Simulation summary

Al2MgHf [P4/mmm, No. 123], cell parameters taken from HfZnAl2
functional: HSE06
calculated VBM–CBM gap: 0.0 eV

Rb2GeCl5Br [I4mm, No. 107]
functional: PBEsol
calculated VBM–CBM gap: 1.6 eV

Mo2W [P4/nmm, No. 129], cell parameters taken from TaMo2
functional: HISS
calculated VBM–CBM gap: 0.0 eV

Ge2Si3C2 [R3m, No. 160], external pressure of 6 GPa
functional: HSE06
calculated VBM–CBM gap: 0.0 eV

VTa3C2 [Pm, No. 6]
functional: PBEsol+DMFT
calculated VBM–CBM gap: 0.0 eV

TiNbAu [P4/nmm], at 8 GPa
functional: SCAN+rVV10
calculated VBM–CBM gap: 0.0 eV

TiGeO4 [Cmmm], -0.75% uniaxial strain along [001]
functional: BLYP
calculated VBM–CBM gap: 1.0 eV

Au3Mg2Sb [P-3m1, No. 164], cell parameters taken from Mg2Ir3Sb
functional: HISS+SOC
calculated VBM–CBM gap: 0.0 eV

stannite SnCdAg2S4
functional: B1WC
calculated VBM–CBM gap: 1.2 eV

Cu2CdSiSTe2Se [Cm], +3.6% shear strain between [100] and [010]
functional: evGW0@r2SCAN
calculated VBM–CBM gap: 1.0 eV

Ba2ScBiO6 [R-3], -2% biaxial strain in the (0001) plane
functional: PBEsol
remark: doubtful: the cell's symmetry or starting geometry may have kept it from a lower structure
calculated VBM–CBM gap: 2.1 eV

Zn2Au4HfMg [P4/mmm, No. 123]
functional: HISS
calculated VBM–CBM gap: 0.0 eV